Task: estimate the PBE+D3(BJ) result for a neutral Sb vacancy (next to 6 Te) in Sb6STe8 [P-1] (30-atom cell).
Answer: mean outward relaxation of the nearest neighbours around the defect -0.123 Å and largest displacement magnitude among host-lattice atoms 0.209 Å

Q: What does PBEsol give for Mn substituting for Co in YCo2B2 [I4/mmm] (1 in 10)?
A: The a-axis lattice constant is 3.537 Å, the unit-cell parameter c is 9.230 Å, the average bond length at the dopant site (4 nearest neighbors) is 1.979 Å and the atomic volume change ΔΩ/Ω0 is 1.066 %.

Q: What does PET-OMat-S (machine-learned potential) give for orthorhombic MnFe2Pt3Ni6 [Pmm2]?
A: The B0 is 153 GPa.

Q: What does PBE give for the (100) surface of Cs2NF [Imm2] (7.4 Å film)?
A: The electron affinity is 3.3 eV.